First-principles data

monoclinic ZrO2 (P2_1/c), missing O atom adjacent to a Mg-on-Zr substitution, charge +1, spin 1/2, on the O site with 3 Zr at a mean 2.09 Å, about C1 symmetry, nucleus: Zr with 7 O at 2.05 to 2.31 Å, 2.31 Å from the atom with the most spin by DD-PBE0 on HSE06 geometries (remark: this charge is never the stable one; the isotropic part lacks core polarization) -> axial ⁹¹Zr hyperfine coupling b (A∥ = a + 2b) -0.35 MHz